DFT results

α-quartz GeO<sub>2</sub>, V<sub>O</sub>–V<sub>O</sub> center, charge +1, spin 1/2, about C1 symmetry, nucleus: Ge with 4 O at 1.70 to 1.92 Å, part of the defect, 4.74 Å from the atom with the most spin by r2SCAN on HSE06 geometries (remark: this charge is never the stable one) => C<sub>Q</sub>(⁷³Ge) -60.8 MHz, Voronoi spin population of the atom 0.001 electrons